Calculated properties

amorphous Si3N4 film surface with NH2 and NH site densities of 4.3 and 4.3 nm⁻², respectively, reaction N-H* + Hf(MeCp)2Me2 → N-Hf(MeCp)2Me* + CH4 (Hf(MeCp)2Me2 = dimethylbis(methylcyclopentadienyl)hafnium) at a full inhibitor layer of acetic acid (bound by AcOH + NH2* → C2H3O2* + NH3; 4.3 per nm²), less one molecule per cell,, 1.16 nm² of surface per supercell by r²SCAN+rVV10 (remark: one patch of a glass that a learned potential made; the slab has a lower form) => Bader charge of the reacting N atom at the transition state -2.21 e, Bader charge of the reacting H atom at the transition state 0.28 e, Bader charge of the reacting Hf atom at the transition state 2.17 e, Bader charge of the reacting C atom at the transition state -0.37 e